Calculated properties

Q: What does PBE+U give for MgNi2Mn2O8 (Cmce)?
A: The largest on-site spin moment is 1.860 Bohr magnetons.

Q: What does DFT (LDA) give for cubic TbNiSb (F-43m, no. 216)?
A: The largest on-site spin moment is 5.783 Bohr magnetons.